| Compound | Symmetry | Theory | Formation energy [eV/atom] |
|---|---|---|---|
| Sc<sub>3</sub>Ti<sub>3</sub>C<sub>4</sub> | P-3m1, trigonal | r2SCAN meta-GGA | -0.75 |
| Rb<sub>2</sub>PbTiO<sub>4</sub> | R3m, rhombohedral | r2SCAN meta-GGA | -2.25 |
| PaPt | Cmcm, orthorhombic | r2SCAN meta-GGA | -0.95 |
| K15Ga7Al8O28(NH2)F3 | P1 | HSE06 hybrid DFT | -2.27 |